First-principles data

With r²SCAN + Landauer transport, we obtain for the fcc Cu(111) / 3 Cl atoms per nm² / fcc Cu(111) junction (listed from the bottom up, close-packed rows parallel, the two leads aligned) (remark: this method missed its lab check on sharp joins of pure metals; an idealized interface) a Sharvin-corrected specific resistance of 0.393 fΩ m², an average electron reflection coefficient of 30.5 % and a ballistic Landauer conductance per unit area of 0.7754 ×10¹⁵ S/m².